Calculated properties

When substitutional bismuth on the tin site in SnGe2Te3 in Cm (substituted fraction x = 1/4) is calculated with PW91 (remark: doubtful: it includes the strain energy of another functional's geometry), the energy of substitution is 0.75 eV.
When substitutional selenium on the sulfur site in V5S4 (vanadium sulfide) in I4/m (substituted fraction x = 1/12) is calculated with PET-OMat-S (machine-learned potential), the energy of substitution is 0.74 eV.
We ran PBE on substitutional tungsten on the niobium site in SrNbRu2Si2 (strontium niobium ruthenium silicide) in P4mm (substituted fraction x = 1/4) and found that its energy of substitution is 1.59 eV.
When P substituting for Se in a sheet of SiSSe (1 in 12) is calculated with MACE-MPA-0 (machine-learned potential), the energy of substitution is 0.97 eV.
We ran PBEsol on a substitutional tin dopant in gray arsenic (substituted fraction x = 1/32) and found that its energy of substitution is 0.02 eV.
When substitutional arsenic on the selenium site in CdHgSeTe in R3m (substituted fraction x = 1/7) is calculated with r2SCAN, the energy of substitution is 1.54 eV.
When substitutional boron on the silicon site in SiO2 (silica) in I41/amd (substituted fraction x = 1/10) is calculated with PBEsol (remark: doubtful), the energy of substitution is 5.21 eV.
When O substituting for N in rock-salt HfN in Fm-3m (1 in 16) is calculated with rev-vdW-DF2 (remark: doubtful: it includes the strain energy of another functional's geometry), the energy of substitution is -1.04 eV.
We ran PET-OMat-S+D3(BJ) (machine-learned potential) on substitutional tantalum on the hafnium site in HfSSe in P3m1 (substituted fraction x = 1/9) and found that its energy of substitution is 1.90 eV.
When substitutional indium on the hafnium site (site 1 of 2) in Hf3ReS8 (hafnium rhenium sulfide) in P-6m2 (substituted fraction x = 1/9) is calculated with PBE+D3(BJ), the energy of substitution is 3.95 eV.
We ran PBE on As substituting for Sn (next to 4 Sn) in Sn2Si in Imma (1 in 20) (remark: doubtful: it relaxed to a cell whose proportions differ from the given one's by over 8%) and found that its energy of substitution is -0.05 eV.
When substitutional indium on the mercury site in HgZnSTe in R3m (substituted fraction x = 1/7) is calculated with MACE-MPA-0 (machine-learned potential), the energy of substitution is -0.57 eV.
When Si substituting for Al (12-fold site) in Pt3Zn3Al2 in Pm (1 in 8) is calculated with LDA (remark: doubtful: it includes the strain energy of another functional's geometry), the energy of substitution is 0.93 eV.
When B substituting for C in Hf2TiCN2 in P3m1 (1 in 4) is calculated with r2SCAN, the energy of substitution is 0.95 eV.
We ran PBE on substitutional tellurium on the chlorine site in NaCl-type cesium chloride (substituted fraction x = 1/16) (remark: doubtful: it includes the strain energy of another functional's geometry) and found that its energy of substitution is 3.53 eV.
We ran optB86b-vdW on substitutional sodium on the lithium site in LiC (lithium carbide) in Immm (substituted fraction x = 1/16) (remark: doubtful: it includes the strain energy of another functional's geometry) and found that its energy of substitution is 0.78 eV.